We ran harmonic transition-state theory on r2SCAN+rVV10//rev-vdW-DF2 on the reaction AlH3(N(CH3)3)* → AlH2(N(CH3)3)* + H* on Ir(111) precovered with 2.5 Me-amd per nm² (1.61 nm² cell, Me-amd: N,N'-dimethylacetamidinate) (remark: the same calculation in rev-vdW-DF2 missed its lab check on clean surfaces' barriers; it may split as it lands; may be too fast, as any rise to the separated fragments isn't counted) and found that its log10 of the forward rate constant in s⁻¹ (200 °C) is 10.9, its log10 of the forward rate constant in s⁻¹ (300 °C) is 11.3 and its log10 of the forward rate constant in s⁻¹ (400 °C) is 11.7.
We ran harmonic transition-state theory on r2SCAN+rVV10//rev-vdW-DF2 on AlH(CH$_3$)$_2$* → Al(CH$_3$)$_2$* + H* on Al-precovered Al/Co-terminated CoAl(110) (14.3 Al/nm²) (A = 0.91 nm²) (remark: the same calculation in rev-vdW-DF2 missed its lab check on clean surfaces' barriers; it may split as it lands; the slab's lower magnetic state isn't used) and found that its log10 of the forward rate constant in s⁻¹ (200 °C) is 11.1, its log10 of the forward rate constant in s⁻¹ (300 °C) is 11.6 and its log10 of the forward rate constant in s⁻¹ (400 °C) is 11.9.
We ran harmonic transition-state theory on RPBE//rev-vdW-DF2 on the reaction Rh(cod)(Cp)* → Rh(cod)* + (Cp)* on Rh(111) precovered with 7.6 CO per nm² (1.57 nm² cell, cod: 1,5-cyclooctadiene) (remark: the path may rise further; only an estimate, as no saddle converged; may be too fast, as any rise to the separated fragments isn't counted; the reactant is unbound in this method, so this means little) and found that its log10 of the forward rate constant in s⁻¹ (200 °C) is 8.0, its log10 of the forward rate constant in s⁻¹ (300 °C) is 8.7 and its log10 of the forward rate constant in s⁻¹ (400 °C) is 9.3.
We ran harmonic transition-state theory on RPBE//rev-vdW-DF2 on the decomposition of surface-bound Si$_2$H$_6$ to surface-bound SiH$_3$SiH$_2$ and H on Ru(0001) with 5.9 coadsorbed Cl atoms per nm² (A = 1.02 nm²) (remark: an adsorbate has partly split; it may split as it lands) and found that its log10 of the forward rate constant in s⁻¹ (200 °C) is 12.8, its log10 of the forward rate constant in s⁻¹ (300 °C) is 12.9 and its log10 of the forward rate constant in s⁻¹ (400 °C) is 13.0.
We ran harmonic transition-state theory on r2SCAN+rVV10//rev-vdW-DF2 on the reaction MoCp2Cl2* → MoCpCl2* + (Cp)* on Mo(110) precovered with 3.4 C2H5 per nm² (A = 1.75 nm²) (remark: the same calculation in rev-vdW-DF2 missed its lab check on clean surfaces' barriers; an adsorbed state may be short-lived; it may split as it lands; only an estimate, as no saddle converged; may be too fast, as any rise to the separated fragments isn't counted) and found that its log10 of the forward rate constant in s⁻¹ (200 °C) is 6.1, its log10 of the forward rate constant in s⁻¹ (300 °C) is 7.5 and its log10 of the forward rate constant in s⁻¹ (400 °C) is 8.4.
We ran harmonic transition-state theory on RPBE//rev-vdW-DF2 on adsorbed MoF$_5$ + adsorbed Si → adsorbed MoF$_4$ + adsorbed SiF on Si-terminated Mo$_5$Si$_3$(110) (remark: a much lower path may exist) and found that its log10 of the forward rate constant in s⁻¹ (200 °C, per site at unit coverages) is 1.3, its log10 of the forward rate constant in s⁻¹ (300 °C, per site at unit coverages) is 3.4, its log10 of the forward rate constant in s⁻¹ (400 °C, per site at unit coverages) is 5.0 and its log10 of the backward rate constant in s⁻¹ (300 °C, per site at unit coverages) is -4.4.
When the reaction Hf(MeCp)2(CH3)* → Hf(MeCp)(CH3)* + (MeCp)* on Hf/N-terminated HfN(100) is calculated with harmonic transition-state theory on RPBE//rev-vdW-DF2 (remark: DFT didn't follow the whole path), the log10 of the forward rate constant in s⁻¹ (200 °C) is 7.4, the log10 of the forward rate constant in s⁻¹ (300 °C) is 8.5, the log10 of the forward rate constant in s⁻¹ (400 °C) is 9.3 and the log10 of the backward rate constant in s⁻¹ (300 °C, per site at unit coverages) is -2.6.
We ran harmonic transition-state theory on optB88-vdW//rev-vdW-DF2 on the reaction Si$_2$Cl$_6$* → SiCl$_2$SiCl$_3$* + Cl* on Ni-terminated δ-Ni$_2$Si(100) (axes b < a < c) precovered with 1.9 CH$_2$CHCH$_2$ per nm² (A = 1.05 nm²) (remark: the same calculation in rev-vdW-DF2 missed its lab check on clean surfaces' barriers; the saddle is mainly another motion than the bond's breaking; may be too fast, as any rise to the separated fragments isn't counted) and found that its log10 of the forward rate constant in s⁻¹ (200 °C) is 9.2, its log10 of the forward rate constant in s⁻¹ (300 °C) is 9.8 and its log10 of the forward rate constant in s⁻¹ (400 °C) is 10.1.
We ran harmonic transition-state theory on r2SCAN+rVV10//rev-vdW-DF2 on the reaction MoH(Cp)* → MoH* + (Cp)* on Mo/Si-terminated tetragonal MoSi2(110) (remark: the same calculation in rev-vdW-DF2 missed its lab check on barriers; the saddle has no imaginary mode on a rigid slab) and found that its log10 of the forward rate constant in s⁻¹ (200 °C) is -18.5, its log10 of the forward rate constant in s⁻¹ (300 °C) is -12.8, its log10 of the forward rate constant in s⁻¹ (400 °C) is -8.8 and its log10 of the backward rate constant in s⁻¹ (300 °C, per site at unit coverages) is 8.9.
We ran harmonic transition-state theory on rev-vdW-DF2 on the reaction CF2C(O)CHC(CF3)O* → CF3C(O)CHC(CF)O* + F* on Al/Cu-terminated η2-CuAl(001) (axes b < c < a) (remark: this method missed its lab check on barriers; no saddle, as the path falls straight to the products) and found that its log10 of the forward rate constant in s⁻¹ (200 °C) is 12.2, its log10 of the forward rate constant in s⁻¹ (300 °C) is 12.3, its log10 of the forward rate constant in s⁻¹ (400 °C) is 12.4 and its log10 of the backward rate constant in s⁻¹ (300 °C, per site at unit coverages) is -4.2.
We ran harmonic transition-state theory on r2SCAN+rVV10//rev-vdW-DF2 on the reaction Ru(EtCp)2* → Ru(cyclo[C(CHCH3)CHCHCHCH])(EtCp)* + H* on Al-terminated RuAl(100) precovered with 1.2 (EtCp) per nm² (A = 1.61 nm²) (remark: the same calculation in rev-vdW-DF2 missed its lab check on clean surfaces' barriers; the layer rearranges into a higher form than its reference, and a lower one may exist; the search may have missed a lower arrangement of the layer; may be too fast, as any rise to the separated fragments isn't counted) and found that its log10 of the forward rate constant in s⁻¹ (200 °C) is -4.4, its log10 of the forward rate constant in s⁻¹ (300 °C) is -1.5, its log10 of the forward rate constant in s⁻¹ (400 °C) is 0.6 and its log10 of the reaction probability per collision from the gas (300 °C, if the layer doesn't block it) is -13.4.
We ran harmonic transition-state theory on optB88-vdW//rev-vdW-DF2 on the dissociation of adsorbed Si$_3$H$_8$ into adsorbed SiH$_3$SiH$_2$SiH$_2$ and H on CO-precovered Ni/Si-terminated NiSi(111) (8.6 CO/nm²) (A = 1.16 nm²) (remark: the same calculation in rev-vdW-DF2 missed its lab check on clean surfaces' barriers; the surface itself rearranges; the layer rearranges into a higher form than its reference, and a lower one may exist; the saddle is mainly another motion than the bond's breaking) and found that its log10 of the forward rate constant in s⁻¹ (200 °C) is -0.2, its log10 of the forward rate constant in s⁻¹ (300 °C) is 2.0, its log10 of the forward rate constant in s⁻¹ (400 °C) is 3.5, its log10 of the backward rate constant in s⁻¹ (300 °C, per site at unit coverages) is -0.3 and its log10 of the reaction probability per collision from the gas (300 °C, if the layer doesn't block it) is -9.6.
We ran harmonic transition-state theory on r2SCAN+rVV10//rev-vdW-DF2 on the reaction Sc(Me-amd)3* + H* → Sc(Me-amd)2* + HMe-amd* on Al/Sc-terminated Al3Sc(111) precovered with 6.9 H per nm² (2.03 nm² cell, HMe-amd: N,N'-dimethylacetamidine, Me-amd: N,N'-dimethylacetamidinate) (remark: the same calculation in rev-vdW-DF2 missed its lab check on clean surfaces' barriers; the search may have missed a lower arrangement of the layer; the barrier may be too low, as DFT didn't follow the whole path; a lower path may have been missed; only an estimate, as no saddle converged; may be too fast, as any rise to the separated fragments isn't counted) and found that its log10 of the forward rate constant in s⁻¹ (200 °C, per site at unit coverages) is -0.9, its log10 of the forward rate constant in s⁻¹ (300 °C, per site at unit coverages) is 1.6 and its log10 of the forward rate constant in s⁻¹ (400 °C, per site at unit coverages) is 3.3.
We ran harmonic transition-state theory on optB88-vdW//rev-vdW-DF2 on the reaction Al(N(CH3)2)(MeCp)* → Al(N(CH3)2)* + (MeCp)* on Al-terminated D023-ZrAl3(110) (remark: the same calculation in rev-vdW-DF2 missed its lab check on barriers) and found that its log10 of the forward rate constant in s⁻¹ (200 °C) is 6.4, its log10 of the forward rate constant in s⁻¹ (300 °C) is 7.5, its log10 of the forward rate constant in s⁻¹ (400 °C) is 8.3 and its log10 of the backward rate constant in s⁻¹ (300 °C, per site at unit coverages) is 11.0.
We ran harmonic transition-state theory on rev-vdW-DF2 on the reaction Ti(CH3)2Cp2* → Ti(CH2)(CH3)Cp2* + H* on Si-terminated C54-TiSi2(111) precovered with 5.5 I per nm² (A = 1.82 nm²) (remark: this method missed its lab check on clean surfaces' barriers; the surface itself rearranges; the layer rearranges into a higher form than its reference, and a lower one may exist; may be too fast, as any rise to the separated fragments isn't counted) and found that its log10 of the forward rate constant in s⁻¹ (200 °C) is -2.0, its log10 of the forward rate constant in s⁻¹ (300 °C) is 0.4 and its log10 of the forward rate constant in s⁻¹ (400 °C) is 2.1.
When the reaction C2H6* → C2H5* + H* on Al-terminated NiAl(100) is calculated with harmonic transition-state theory on rev-vdW-DF2 (remark: this method missed its lab check on barriers), the log10 of the forward rate constant in s⁻¹ (200 °C) is 3.2, the log10 of the forward rate constant in s⁻¹ (300 °C) is 4.5, the log10 of the forward rate constant in s⁻¹ (400 °C) is 5.4, the log10 of the backward rate constant in s⁻¹ (300 °C, per site at unit coverages) is -0.3 and the log10 of the reaction probability per collision from the gas (300 °C) is -7.6.
We ran harmonic transition-state theory on optB88-vdW//rev-vdW-DF2 on the cleavage of CH$_3$CHCHC(CH$_3$)O* into CH$_3$CCHC(CH$_3$)O* and H* on the Al/Cu-terminated (101) surface of θ-phase CuAl$_2$ (remark: the same calculation in rev-vdW-DF2 missed its lab check on barriers) and found that its log10 of the forward rate constant in s⁻¹ (200 °C) is 3.8, its log10 of the forward rate constant in s⁻¹ (300 °C) is 5.5, its log10 of the forward rate constant in s⁻¹ (400 °C) is 6.7 and its log10 of the reaction probability per collision from the gas (300 °C) is 0.0.
We ran harmonic transition-state theory on r2SCAN+rVV10//rev-vdW-DF2 on the reaction Si$_2$H$_6$* + Cl* → SiH$_3$SiH$_2$* + HCl* on Co/Si-terminated CoSi(100) precovered with 8.5 Cl per nm² (A = 1.17 nm²) (remark: the same calculation in rev-vdW-DF2 missed its lab check on clean surfaces' barriers; the surface itself rearranges; it may split as it lands; the layer rearranges into a higher form than its reference, and a lower one may exist; the slab's lower magnetic state isn't used) and found that its log10 of the forward rate constant in s⁻¹ (200 °C, per site at unit coverages) is -4.7, its log10 of the forward rate constant in s⁻¹ (300 °C, per site at unit coverages) is -2.0 and its log10 of the forward rate constant in s⁻¹ (400 °C, per site at unit coverages) is -0.1.
When Si$_2$Cl$_6$* splitting into 2 SiCl$_3$* on Si-terminated Mo$_3$Si(110) precovered with 5.9 Br per nm² (A = 1.35 nm²) is calculated with harmonic transition-state theory on r2SCAN+rVV10//rev-vdW-DF2 (remark: the same calculation in rev-vdW-DF2 missed its lab check on clean surfaces' barriers; the layer rearranges into a higher form than its reference, and a lower one may exist; a lower path may have been missed; may be too fast, as any rise to the separated fragments isn't counted; further bonds break past the saddle), the log10 of the forward rate constant in s⁻¹ (200 °C) is -15.4, the log10 of the forward rate constant in s⁻¹ (300 °C) is -10.6, the log10 of the forward rate constant in s⁻¹ (400 °C) is -7.2 and the log10 of the reaction probability per collision from the gas (300 °C, if the layer doesn't block it) is -24.0.
When the dissociation of adsorbed Si$_3$H$_8$ into adsorbed SiH$_3$SiHSiH$_3$ and H on the F-covered, Si-terminated NbSi$_2$(10-12) surface (16.3 F nm⁻²) (A = 1.53 nm²) is calculated with harmonic transition-state theory on r2SCAN+rVV10//rev-vdW-DF2 (remark: the same calculation in rev-vdW-DF2 missed its lab check on clean surfaces' barriers; the surface itself rearranges; the layer rearranges into a lower form than its reference; it may split as it lands; the layer has a lower arrangement that the search missed; counts from the reactant's rearranged layer; may include a further rebuilding of the surface), the log10 of the forward rate constant in s⁻¹ (200 °C) is 2.7, the log10 of the forward rate constant in s⁻¹ (300 °C) is 4.4 and the log10 of the forward rate constant in s⁻¹ (400 °C) is 5.6.